Within DFT (r2SCAN), CuHf4Ir3 (Pmm2, no. 25) is found to have a unscreened plasma energy of free electrons of 3.31 eV, a least unscreened plasma energy over polarisations of 2.83 eV, a lowest plasmon of 16.08 eV, a sunlight absorbed by an opaque piece of 44 %, a daylight through a 10 nm film of 24 % and a width of hyperbolic range of 0.00 eV.
Within DFT (r2SCAN), PPtS2Y4 (P2/m, no. 10) is found to have a unscreened plasma energy of free electrons of 2.71 eV, a least unscreened plasma energy over polarisations of 2.31 eV, a lowest plasmon of 1.87 eV, a width of clear window above plasmon of 0.00 eV, a sunlight absorbed by an opaque piece of 58 % and a daylight through a 10 nm film of 58 %.
Nb6NiRu (Pm-3, no. 200) was studied in DFT (r2SCAN), where its unscreened plasma energy of free electrons equals 3.42 eV, its lowest plasmon equals 21.66 eV, its plasmonic quality −ε1/ε2 at 633 nm equals 0.24, its sunlight absorbed by an opaque piece equals 31 %, its daylight through a 10 nm film equals 11 % and its mean interband ε2 from 800 to 2500 nm equals 71.
Ga4Pd (P-421c, no. 114) was studied in DFT (r2SCAN), where its unscreened plasma energy of free electrons equals 6.24 eV, its least unscreened plasma energy over polarisations equals 4.82 eV, its lowest plasmon equals 13.86 eV, its plasmonic quality −ε1/ε2 at 633 nm equals 0.69, its sunlight absorbed by an opaque piece equals 25 % and its daylight through a 10 nm film equals 14 %.
Within DFT (r2SCAN), Au12CuZn3 (P4/mmm, no. 123) is found to have a unscreened plasma energy of free electrons of 7.44 eV, a least unscreened plasma energy over polarisations of 7.31 eV, a plasmonic quality −ε1/ε2 at 633 nm of 3.1, a sunlight absorbed by an opaque piece of 22 %, a daylight through a 10 nm film of 53 % and a width of hyperbolic range of 0.00 eV.
Within DFT (r2SCAN), CsCl-type TcV is found to have a unscreened plasma energy of free electrons of 5.47 eV, a lowest plasmon of 11.05 eV, a sunlight absorbed by an opaque piece of 36 %, a daylight through a 10 nm film of 12 % and a mean interband ε2 from 800 to 2500 nm of 64.
InPdPt6 (P4/mmm, no. 123) was studied in DFT (r2SCAN), where its unscreened plasma energy of free electrons equals 5.60 eV, its least unscreened plasma energy over polarisations equals 5.34 eV, its plasmonic quality −ε1/ε2 at 633 nm equals 0.70, its sunlight absorbed by an opaque piece equals 27 %, its daylight through a 10 nm film equals 21 % and its width of hyperbolic range equals 0.00 eV.
Ag2Sc3Y (Pmc21, no. 26) was studied in DFT (r2SCAN), where its unscreened plasma energy of free electrons equals 1.66 eV, its least unscreened plasma energy over polarisations equals 1.41 eV, its lowest plasmon equals 12.05 eV, its plasmonic quality −ε1/ε2 at 633 nm equals 0.20, its sunlight absorbed by an opaque piece equals 45 % and its daylight through a 10 nm film equals 33 %.
AlPdTb (Pnma, no. 62) was studied in DFT (r2SCAN), where its unscreened plasma energy of free electrons equals 3.47 eV, its least unscreened plasma energy over polarisations equals 2.79 eV, its lowest plasmon equals 14.23 eV, its plasmonic quality −ε1/ε2 at 633 nm equals 0.16, its sunlight absorbed by an opaque piece equals 40 % and its daylight through a 10 nm film equals 25 %.
CaRh4Sn3Sr2 (P-4m2, no. 115) was studied in DFT (r2SCAN), where its unscreened plasma energy of free electrons equals 2.94 eV, its least unscreened plasma energy over polarisations equals 2.82 eV, its lowest plasmon equals 12.38 eV, its plasmonic quality −ε1/ε2 at 633 nm equals 0.03, its sunlight absorbed by an opaque piece equals 45 % and its daylight through a 10 nm film equals 29 %.
Within DFT (r2SCAN), MgPt2In4 (R-3m) is found to have a unscreened plasma energy of free electrons of 5.80 eV, a least unscreened plasma energy over polarisations of 3.79 eV, a lowest plasmon of 12.75 eV, a plasmonic quality −ε1/ε2 at 633 nm of 1.2, a sunlight absorbed by an opaque piece of 27 % and a daylight through a 10 nm film of 40 %.
Fe2GaNNi (P4/mmm, no. 123) was studied in DFT (r2SCAN), where its unscreened plasma energy of free electrons equals 2.48 eV, its least unscreened plasma energy over polarisations equals 2.21 eV, its lowest plasmon equals 16.00 eV, its sunlight absorbed by an opaque piece equals 50 %, its daylight through a 10 nm film equals 23 % and its width of hyperbolic range equals 0.00 eV.